DFT results

We ran DFT-LDA on a Cl dopant on a S site (site 4 of 4) in orthorhombic W3ReS8 (Pmm2) (6.25% Cl) and found that its density of states within about 0.4 eV of the Fermi energy is 0.149 states/eV per atom.
When As substituting for O (site 4 of 4) in Mg7ZnO8 (P2/m) (1 in 16) is calculated with r2SCAN meta-GGA, the a is 5.256 Å, the b-axis lattice constant is 3.045 Å, the cell parameter along the c axis is 10.21 Å, the mean distance between the dopant and its 6 nearest neighbours is 2.356 Å and the change in average atomic volume is 8.076 %.
We ran PET-MAD-S 1.6 (machine-learned potential) on neutral $\mathrm{V_{S}}$ in AgInS$_2$ (silver indium sulfide) (Fdd2) (under -1% of biaxial strain in the (110) plane, 32-atom cell, from the pure elements) and found that its energy of formation is 1.87 eV.
We ran r2SCAN meta-GGA on Al$_2$In$_2$AsSb$_3$ (Amm2) (remark: doubtful: the gap is so narrow that the bands may be inverted) and found that its average electron effective mass is 0.05 m0.
We ran PBE+D3(BJ) on AlInGaSe$_2$S (Cm) and found that its average electron effective mass is 0.19 m0.
When neutral $\mathrm{Sb_{Bi}}$ in a sheet of BiSbSeTe$_2$ (35-atom cell) is calculated with HSE06 hybrid DFT, the computed widest DOS gap near the Fermi level E$_F$ is 1.124 eV and the computed HOMO-LUMO gap is 1.124 eV.
We ran GGA-PBE on the (010) surface of CaLaCu4Ge4 (C2/m) (6.3 Å film) and found that its work function Φ is 3.97 eV.
We ran GGA-PBEsol on a (11$\bar{2}$0) slab of Ca$_4$Sb$_2$Se (P$\bar{6}$m2) (12.4 Å film) and found that its VBM depth below vacuum is 3.65 eV.